First-principles data

r2SCAN run on low-density amorphous structure of InGaZnO4 at 5.24 grams per cubic centimetre, H atom (neighbours Ga at 1.59 Å (which has 3 O), Zn at 1.89 Å (3 O); nearest O at 2.68 and 2.70 Å) at an O vacancy holding two H (charge 0; as two H on metals; the missing O was bonded to 2 Ga and 2 Zn; nearest metals Ga at 1.8 Å, Zn at 2.1 Å, Ga at 2.7 Å, Zn at 2.7 Å and Zn at 3.6 Å) (remark: such values missed their lab check, which had only other elements; a learned potential made the glass; includes a lasting rearrangement of the glass) finished: C_Q (e²qQ/h) of ²H = 0.072 MHz, quadrupolar asymmetry = 0.25
r2SCAN run on amorphous phase of In-Ga-Zn-O with 4:1:1 cation stoichiometry, H atom (neighbours In at 1.83 Å (which has 5 O), In at 2.01 Å (5 O); nearest O at 2.30 and 2.54 Å) at interstitial H (charge -1; as H on metal; nearest metals In at 1.8 Å, In at 2.0 Å, In at 2.9 Å, In at 3.0 Å and Ga at 3.0 Å) (remark: such values missed their lab check, which had only other elements; a learned potential made the glass; usually not the lowest form at this charge) finished: C_Q (e²qQ/h) of ²H = 0.041 MHz, quadrupolar asymmetry = 0.52
LAK on r2SCAN geometries run on amorphous phase of In-Ga-Zn-O with 3:2:1 cation stoichiometry, H atom (of a hydroxyl; nearest O at 0.976 and 1.97 Å; its O has Ga at 1.90 Å (which has 4 O), In at 2.21 Å (6 O)) at interstitial H (charge +1; as a hydroxyl; nearest metals Ga at 2.4 Å, Ga at 2.7 Å, In at 2.8 Å, Ga at 3.1 Å and Ga at 3.4 Å) (remark: such values missed their lab check, which had only other elements; a learned potential made the glass) finished: C_Q (e²qQ/h) of ²H = 0.261 MHz, quadrupolar asymmetry = 0.10
LAK on r2SCAN geometries run on In2O3 in the amorphous phase, H atom (neighbours In at 1.82 Å (which has 5 O), In at 2.03 Å (5 O); nearest O at 2.73 and 2.78 Å) at interstitial H (charge -1; as H on metal; nearest metals In at 1.8 Å, In at 2.0 Å, In at 3.1 Å, In at 3.4 Å and In at 3.4 Å) (remark: such values missed their lab check, which had only other elements; a learned potential made the glass; usually not the lowest form at this charge; includes a lasting rearrangement of the glass) finished: C_Q (e²qQ/h) of ²H = 0.070 MHz, quadrupolar asymmetry = 0.06